DFT results

## Ca1 Li1 N1 in Pnma, #62, conduction-band electrons
HSE06 + SOC results
(PF/τ)_max (300 K): 2.3 ×10¹⁰ W/(m K² s)
(PF/τ)_max (600 K): 6.3 ×10¹⁰ W/(m K² s)
(PF/τ)_max (900 K): 11 ×10¹⁰ W/(m K² s)